Computed values

Formula	Space group	System	Method	Remark	Isotropic ¹⁷⁷Hf hyperfine coupling a [MHz]	Axial ¹⁷⁷Hf hyperfine coupling b (A∥ = a + 2b) [MHz]
monoclinic HfO2	P21/c, monoclinic	substitutional manganese impurity at the hafnium site (Mn_Hf), charge -1, spin 2, about C1 symmetry, nucleus: Hf with 7 O at 2.04 to 2.25 Å, 3.1 Å from the atom with the most spin	DD-PBE0 on HSE06 geometries	hardly checked against measurements for such a metal; the isotropic part lacks core polarization	4.91	0.29